Experimentally, undoped Ga2O3 (α, corundum, R-3c) has a band gap of 5.1 eV. r2SCAN gives a Pt-on-Ga substitution in alpha-gallia (R-3c, rhombohedral) (1-in-16 replacement) a theoretical widest gap near the Fermi level of 2.333 eV and a theoretical gap between filled and empty levels of 0.000 eV.

GW (G0W0@r2SCAN) gives a S-on-Se substitution (next to 1 Bi and 2 Sb) in monoclinic Bi$_{3}$Sb$_{3}$Se$_{2}$Te$_{7}$ (Cm, monoclinic) (1-in-6 replacement) a theoretical widest gap near the Fermi level of 0.734 eV and a theoretical gap between filled and empty levels of 0.734 eV.